According to r2SCAN ΔSCF, an In atom (with a share of the trapped electrons; neighbours O at 2.04 and 2.19 Å; nearest metal In at 2.86 Å; 1.75 Å from the defect) at an O vacancy (charge 0; the missing O was bonded to 2 In and 2 Zn; nearest metals In at 1.8 Å, In at 2.2 Å, Zn at 2.5 Å and Zn at 2.6 Å) in low-density a-InGaZnO4 (ρ = 5.24 g/cm³) (remark: not checked against measurements; a learned potential made the glass) has a core-electron binding energy shift ΔCEBE of In 3d from the In mean in the defect-free film of 0.69 eV.
At the r2SCAN ΔSCF level, an In atom (neighbours O at 2.08, 2.15, 2.16 and 2.19 Å; H at 1.85 Å; nearest metal Zn at 2.97 Å; 1.85 Å from the defect) at an O vacancy holding two H (charge +2; as one H on metal and a hydroxyl; the missing O was bonded to 2 In and 1 Zn; nearest metals Zn at 1.9 Å, In at 2.0 Å, In at 2.3 Å, In at 3.2 Å and In at 3.4 Å) in non-crystalline In-Zn oxide of metal composition In:Zn = 1:1 (remark: not checked against measurements; a learned potential made the glass; without the cell's charged background, about 0.2 eV higher per unit of positive charge) shows a core-electron binding energy shift ΔCEBE of In 3d from the In mean in the defect-free film of 0.48 eV.
According to LAK ΔSCF on r2SCAN geometries, an In atom (with a share of the trapped electrons; neighbours O at 2.21, 2.25, 2.33 and 2.35 Å; nearest metal Ga at 3.17 Å; 1.75 Å from the defect) at an O vacancy (charge 0; the missing O was bonded to 2 In and 1 Ga; nearest metals In at 1.8 Å, In at 2.3 Å, Ga at 2.6 Å, Ga at 3.0 Å and Ga at 3.3 Å) in In-Ga-Zn oxide (amorphous, 3:2:1 metal atomic ratio) (remark: not checked against measurements; a learned potential made the glass; it may ionize in a larger cell) has a core-electron binding energy shift ΔCEBE of In 3d from the In mean in the defect-free film of -1.03 eV.
At the r2SCAN ΔSCF on HSE06 geometries level, an In atom (bonded to 5 O at 2.05 to 2.32 Å; 6.9 Å into the amorphous InGaZnO4 from the interface) in a stack of a-Al2O3-coated a-InGaZnO4 (remark: atoms' shifts narrowly missed their lab check; one small model of the interface) shows an In 3d chemical shift from the average binding energy in the bulk-like region of the amorphous InGaZnO4 of -0.03 eV.
According to LAK ΔSCF on r2SCAN geometries, an In atom (neighbours O at 2.15, 2.18, 2.18, 2.18 and 2.31 Å; H at 1.89 Å; nearest metal Ga at 3.02 Å; 1.89 Å from the defect) at interstitial H (charge -1; as H on metal; nearest metals In at 1.9 Å, In at 1.9 Å, Zn at 3.0 Å, Ga at 3.3 Å and In at 3.4 Å) in In-Ga-Zn oxide (amorphous, 2:2:1 metal atomic ratio) (remark: not checked against measurements; a learned potential made the glass; usually not the lowest form at this charge; without the cell's charged background, about 0.2 eV higher per unit of positive charge) has a core-electron binding energy shift ΔCEBE of In 3d from the In mean in the defect-free film of -0.07 eV.
According to LAK ΔSCF on r2SCAN geometries, an In atom (with a share of the trapped electrons; neighbours O at 2.17, 2.19 and 2.24 Å; nearest metal Zn at 3.09 Å; 2.58 Å from the defect) at interstitial H (charge -1; as a hydroxyl; nearest metals Ga at 2.4 Å, In at 2.6 Å, In at 2.7 Å, Zn at 3.3 Å and In at 3.6 Å) in In-Ga-Zn oxide (amorphous, 3:1:2 metal atomic ratio) (remark: not checked against measurements; a learned potential made the glass; it may ionize in a larger cell; metals trap two of the electrons, and in HSE06 such forms are almost never as stable as charge +1; without the cell's charged background, about 0.2 eV higher per unit of positive charge) has a core-electron binding energy shift ΔCEBE of In 3d from the In mean in the defect-free film of -1.18 eV.
At the LAK ΔSCF on r2SCAN geometries level, an In atom (with a share of the trapped electrons; neighbours O at 2.13, 2.14, 2.34 and 2.39 Å; nearest metal Ga at 2.68 Å; 1.66 Å from the defect) at an O vacancy (charge 0; the missing O was bonded to 1 In and 2 Ga; nearest metals Ga at 1.6 Å, In at 1.7 Å, Ga at 2.4 Å, Zn at 2.6 Å and In at 3.4 Å) in In-Ga-Zn oxide (amorphous, 3:1:1 metal atomic ratio) (remark: not checked against measurements; a learned potential made the glass) shows a core-electron binding energy shift ΔCEBE of In 3d from the In mean in the defect-free film of -0.27 eV.
According to r2SCAN ΔSCF, an In atom (neighbours O at 2.12, 2.14, 2.15, 2.19 and 2.21 Å; H at 1.95 Å; nearest metal Ga at 3.09 Å; 1.95 Å from the defect) at an O vacancy holding one H (charge +1; as H on metal; the missing O was bonded to 3 In and 1 Ga; nearest metals In at 2.2 Å, In at 2.3 Å, Zn at 2.8 Å, In at 2.8 Å and Ga at 3.3 Å) in amorphous In-Ga-Zn oxide (In:Ga:Zn = 4:1:1) (remark: not checked against measurements; a learned potential made the glass; without the cell's charged background, about 0.2 eV higher per unit of positive charge) has a core-electron binding energy shift ΔCEBE of In 3d from the In mean in the defect-free film of -0.09 eV.
At the HSE06 ΔSCF on r2SCAN geometries level, an In atom (with a share of the trapped electrons; neighbours O at 2.14, 2.20 and 2.23 Å; nearest metal Ga at 2.60 Å; 2.33 Å from the defect) at an O vacancy holding one H (charge -1; as H on metal; the missing O was bonded to 1 In, 1 Ga and 1 Zn; nearest metals Zn at 1.8 Å, In at 2.3 Å, Ga at 2.8 Å, Zn at 3.2 Å and Ga at 3.5 Å) in amorphous In-Ga-Zn oxide (In:Ga:Zn = 1:3:2) (remark: not checked against measurements; a learned potential made the glass; metals trap two of the electrons, and in HSE06 such forms are almost never as stable as charge +1; includes a lasting rearrangement of the glass; without the cell's charged background, about 0.2 eV higher per unit of positive charge) shows a core-electron binding energy shift ΔCEBE of In 3d from the In mean in the defect-free film of -0.20 eV.
According to LAK ΔSCF on r2SCAN geometries, an In atom (neighbours O at 2.03, 2.10, 2.25 and 2.26 Å; H at 1.85 Å; nearest metal Zn at 3.10 Å; 1.85 Å from the defect) at an O vacancy holding one H (charge +1; as H on metal; the missing O was bonded to 3 In and 1 Zn; nearest metals In at 1.9 Å, In at 2.5 Å, In at 2.5 Å, Zn at 2.6 Å and In at 3.3 Å) in In-Ga-Zn oxide (amorphous, 5:1:3 metal atomic ratio) (remark: not checked against measurements; a learned potential made the glass; includes a lasting rearrangement of the glass; without the cell's charged background, about 0.2 eV higher per unit of positive charge) has a core-electron binding energy shift ΔCEBE of In 3d from the In mean in the defect-free film of 0.16 eV.
At the r2SCAN ΔSCF level, an In atom (neighbours O at 2.07, 2.07, 2.09, 2.09 and 2.29 Å; nearest metal In at 3.12 Å) in non-crystalline In-Ga oxide of metal composition In:Ga = 3:1 (non-defective cell, melt-quench realization 2) (remark: not checked against measurements; a learned potential made the glass) shows a core-electron binding energy shift ΔCEBE of In 3d from the In mean in the defect-free film of -0.16 eV.
According to r2SCAN ΔSCF, an In atom (with a share of the trapped electrons; neighbours O at 2.16, 2.20, 2.27, 2.36 and 2.44 Å; nearest metal Zn at 3.07 Å; 1.9 Å from the defect) at an O vacancy (charge 0; the missing O was bonded to 2 In and 1 Zn; nearest metals Zn at 1.6 Å, In at 1.9 Å, In at 2.3 Å, Zn at 2.7 Å and Zn at 3.1 Å) in non-crystalline In-Zn oxide of metal composition In:Zn = 1:3 (remark: not checked against measurements; a learned potential made the glass; it may ionize in a larger cell) has a core-electron binding energy shift ΔCEBE of In 3d from the In mean in the defect-free film of -0.40 eV.
According to HSE06 ΔSCF on r2SCAN geometries, an In atom (with a share of the trapped electrons; neighbours O at 2.08, 2.20 and 2.32 Å; nearest metal Zn at 2.61 Å; 1.65 Å from the defect) at an O vacancy (charge 0; the missing O was bonded to 2 In and 2 Zn; nearest metals Zn at 1.6 Å, In at 1.7 Å, In at 2.4 Å, Zn at 2.4 Å and Zn at 3.7 Å) in In-Ga-Zn oxide (amorphous, 2:1:3 metal atomic ratio) (remark: not checked against measurements; a learned potential made the glass) has a core-electron binding energy shift ΔCEBE of In 3d from the In mean in the defect-free film of -0.85 eV.
At the LAK ΔSCF on r2SCAN geometries level, a metal with a share of the trapped electrons at an O vacancy holding one H (charge -1; with two electrons trapped on metals) in a-In2O3 (remark: not checked against measurements; a learned potential made the glass; without the cell's charged background, about 0.2 eV higher per unit of positive charge; most sites may ionize in a larger cell; some sites include a lasting rearrangement of the glass; most sites are probably less stable than at charge +1) shows an average In 3d chemical shift at 5 indium sites from the mean indium binding energy in the defect-free film of -0.38 eV, a lowest shift in In 3d core-electron binding energy (ΔCEBE) among 5 indium sites, measured from the indium mean in the defect-free film of -0.66 eV and an In 3d binding energy minus its mean over In atoms in the defect-free film, highest of 5 sites where the atom in question is In of -0.10 eV.
At the HSE06 ΔSCF on r2SCAN geometries level, an In atom (with a share of the trapped electrons; neighbours O at 2.15, 2.17, 2.24, 2.24 and 2.62 Å; nearest metal In at 2.76 Å; 2.96 Å from the defect) at interstitial H (charge -1; as a hydroxyl; nearest metals In at 2.5 Å, In at 2.6 Å, In at 2.6 Å, In at 2.7 Å and In at 3.0 Å) in non-crystalline In-Zn oxide of metal composition In:Zn = 5:1 (remark: not checked against measurements; a learned potential made the glass; it may ionize in a larger cell; metals trap two of the electrons, and in HSE06 such forms are almost never as stable as charge +1; includes a lasting rearrangement of the glass; without the cell's charged background, about 0.2 eV higher per unit of positive charge) shows a core-electron binding energy shift ΔCEBE of In 3d from the In mean in the defect-free film of -0.32 eV.
At the PBEsol ΔSCF on HSE06 geometries level, an In atom (bonded to 5 O at 1.98 to 2.24 Å; 2.9 Å from the defect's centre; 0.2 Å into the amorphous SiO2 from the interface) at an O vacancy with added H (charge +1; 0.4 Å into the amorphous SiO2 from the interface) in a stack of a-SiO2-coated a-InGaZnO4 (remark: atoms' shifts narrowly missed their lab check; one small model of the interface; includes this model's interface dipole) shows an In 3d CLS vs. mean BE inside defect-free a-InGaZnO4 of 0.82 eV, an In 3d initial-state shift with respect to the average binding energy in the interior of the amorphous InGaZnO4 without the defect of 0.61 eV and an In 3d final-state shift, referenced to the mean peak position in the interior of the pristine amorphous InGaZnO4 of 0.21 eV.